Calculated properties

Q: What does DFT-PBE give for CrNbN2 (R-3m) (at 5 GPa)?
A: The magnetization M is 0.45 Bohr magnetons per atom.

Task: estimate the DFT-PBE result for bcc Fe (Im-3m) (started as bcc).
Answer: magnetization M 2.19 Bohr magnetons per atom
As measured, it has a saturation moment per atom of 2.218 μB (0 K).

Task: estimate the PBE+U result for Ca3CoSi2O8 (C2/c).
Answer: magnetization M 0.21 Bohr magnetons per atom

Q: What does DFT-PBE give for Ba3Fe2O5Se (P4/mmm) (same cell size and shape as Ba3Fe2O5Te)?
A: The magnetization M is 0.77 Bohr magnetons per atom.

Task: estimate the DFT-PBE result for TiV4Zn3 (Ibam).
Answer: magnetization M 0.00 Bohr magnetons per atom

Task: estimate the DFT-PBEsol result for RhPt3O8 (P2/m).
Answer: magnetization M 0.06 Bohr magnetons per atom

Q: What does DFT-PBE give for TiVO4 (I-4m2)?
A: The magnetization M is 0.17 Bohr magnetons per atom.

Q: What does DFT-r2SCAN give for Ni3Fe (R-3m) (-3.6% axial strain in the [0001] direction)?
A: The magnetization M is 1.21 Bohr magnetons per atom.
Measurements on unstrained Ni3Fe (Cu3Au type, Pm-3m) find a saturation moment per atom of 1.2 μB (0 K, ordered state).

Task: estimate the vdW-DF-cx result for murashkoite (FeP).
Answer: magnetization M 0.00 Bohr magnetons per atom

Q: What does PBE+U give for CsMnNiF6 (Imma)?
A: The magnetization M is 0.22 Bohr magnetons per atom.

Task: estimate the DFT-PBE result for Mn5NiSnGe (Amm2).
Answer: magnetization M 1.11 Bohr magnetons per atom

Q: What does DFT-PBEsol give for MnFeNi2 (P4/mmm) (remark: not the ground state)?
A: The magnetization M is 1.37 Bohr magnetons per atom.

Q: What does DFT-PBE give for a 2D form of CrGeTe3 (ε_biax = +1.2% in plane)?
A: The magnetization M is 0.60 Bohr magnetons per atom.

Q: What does PW91 give for NbRu2Mn (Fm-3m)?
A: The magnetization M is 1.02 Bohr magnetons per atom.

Task: estimate the DFT-PBE result for YVO3 (Pnma) (started as Pnma).
Answer: magnetization M 0.40 Bohr magnetons per atom

Task: estimate the DFT-PBEsol result for RhCo (R-3m).
Answer: magnetization M 0.89 Bohr magnetons per atom

Task: estimate the DFT-r2SCAN result for Fe2CO (R-3m).
Answer: magnetization M 1.04 Bohr magnetons per atom

Task: estimate the DFT-PBEsol result for V4Fe4CO (Pmmm) (same cell size and shape as Mn4Fe4CO).
Answer: magnetization M 0.36 Bohr magnetons per atom

Task: estimate the DFT (LDA) result for MnCoNi6 (R-3m) (external pressure of 4 GPa).
Answer: magnetization M 0.91 Bohr magnetons per atom

Task: estimate the DFT-r2SCAN result for Fe2Ni (Fd-3m).
Answer: magnetization M 1.99 Bohr magnetons per atom

Task: estimate the PBE+U result for TlMn3VO6 (Cm).
Answer: magnetization M 0.00 Bohr magnetons per atom

Task: estimate the DFT (LDA) result for Fe3CoB4 (C2221).
Answer: magnetization M 0.54 Bohr magnetons per atom

Q: What does DFT-r2SCAN give for Re2O4Cl5 (P1) (-0.75% biaxial strain in the (001) plane)?
A: The magnetization M is 0.09 Bohr magnetons per atom.

Q: What does DFT-PBE give for TbRhSi3 (I4mm) (-0.75% isotropic strain within the (001) plane)?
A: The magnetization M is 1.16 Bohr magnetons per atom.